DFT results

Calculations on V_OH defect (one H inside an O vacancy) in a-In-Hf-Zn-O with In:Hf:Zn = 3:1:2 (charge -1, with H bonded to Zn at 1.55 Å, Hf at 2.42 Å, and 2.37 Å from the nearest O) with DFT (r2SCAN) (remark: a learned potential made the glass; this method's wavenumbers just missed their lab check) yield a highest-frequency H vibrational mode (harmonic) of 1788 1/cm and a q_Bader(H) of -0.43 e.

With DFT (r2SCAN), we obtain for H_O (one H on an O site) in amorphous SnO₂ (charge +1, with H bonded to Sn at 1.77 Å, Sn at 2.18 Å, and 2.38 Å from the nearest O) (remark: a learned potential made the glass; this method's wavenumbers just missed their lab check) a highest-frequency H vibrational mode (harmonic) of 1664 1/cm and a q_Bader(H) of -0.40 e.